First-principles data

Formula & Space group & System & Theory & Surface energy per unit area [J m-2] \\
\hline
P4Se5 & Pna21 & (013) surface & r2SCAN+D4 & 0.2 \\
Ca$_5$MnO$_6$ & C2/m, #12 & (51$\bar{1}$) facet & DFT-r2SCAN & 0.8 \\
Th$_4$NiGe$_8$ & Pmm2, #25 & (113) facet, no spin & DFT-r2SCAN & 1.1 \\
Ho$_2$PdO$_4$ & Cmce, #64 & (111) facet & r2SCAN+rVV10 & 1.7 \\